Simulation summary

HISS gives intermetallic PdAuSn in I4mm a density of states within about 0.4 eV of the Fermi energy of 0.280 states/eV per atom.
r²SCAN+rVV10 gives intermetallic TiTa$_{2}$NbCo$_{8}$ in Pmm2 a density of states within about 0.4 eV of the Fermi energy of 1.075 states/eV per atom, a spin polarisation in the vicinity of the Fermi level of 1.08 % and a maximum atom-resolved spin moment of 1.560 μ_B.
GGA-PBEsol predicts that F$_\text{O}$ in zirconium molybdenum oxide Zr$_{9}$Mo$_{4}$O$_{3}$ in P6$_{3}$/mmc (substituted fraction x = 1/6) has a density of states within about 0.4 eV of the Fermi energy of 0.700 states/eV per atom.
GGA-PBEsol predicts that intermetallic Pd$_{2}$Sn in P$\bar{6}$2m has a density of states within about 0.4 eV of the Fermi energy of 0.314 states/eV per atom.
HSE predicts that intermetallic LuCuAl in P31m has a density of states within about 0.4 eV of the Fermi energy of 0.397 states/eV per atom.
GGA-PBEsol predicts that Fe$_\text{Rh}$ in lithium rhodium fluoride LiRhF$_{6}$ in R$\bar{3}$ (substituted fraction x = 1/4) (remark: doubtful: two programs disagree under PBEsol) has a density of states within about 0.4 eV of the Fermi energy of 0.467 states/eV per atom, a spin polarisation in the vicinity of the Fermi level of -57.53 % and a total magnetic moment per cell of 3 μ_B.
r²SCAN gives HfTaGa in Ima2 a density of states within about 0.4 eV of the Fermi energy of 0.433 states/eV per atom, a G$_{VRH}$ of 109.0 GPa, a VRH-averaged elastic modulus E of 267.6 GPa, a Poisson's ratio (Hill) of 0.227, a longitudinal sound velocity v$_{l}$ (polycrystalline) of 4.833 km/s and a v$_{t}$ (polycrystal) of 2.873 km/s.
r²SCAN predicts that a neutral C interstitial in Pd2AuIn in P4/mmm (32-atom cell) has a density of states within about 0.4 eV of the Fermi energy of 0.323 states/eV per atom.
GGA-PBEsol gives Hf substituting for Ta (site 5 of 5) in Ta5Nb3W8 in Cmm2 (10% Hf) a density of states within about 0.4 eV of the Fermi energy of 0.779 states/eV per atom.
r²SCAN gives IrPtNi4Al6 in P1 a density of states within about 0.4 eV of the Fermi energy of 0.372 states/eV per atom.
LDA predicts that Va$_\text{Mo}^{0}$ (site 2 of 2) in molybdenum vanadium tin sulfide Mo$_{2}$VSnS$_{8}$ in P3m1 (36-atom supercell) has a density of states within about 0.4 eV of the Fermi energy of 0.322 states/eV per atom, a spin polarisation in the vicinity of the Fermi level of -6.26 %, a total magnetic moment per cell of 1.657 μ_B and a maximum atom-resolved spin moment of 0.515 μ_B.
GGA-PBEsol gives intermetallic Nb$_{2}$Al$_{3}$Pt$_{3}$ in Pmmn a density of states within about 0.4 eV of the Fermi energy of 0.655 states/eV per atom, a G$_{VRH}$ of 83.04 GPa, a VRH-averaged elastic modulus E of 217.1 GPa, a Poisson's ratio (Hill) of 0.307, a longitudinal sound velocity v$_{l}$ (polycrystalline) of 5.109 km/s and a v$_{t}$ (polycrystal) of 2.696 km/s.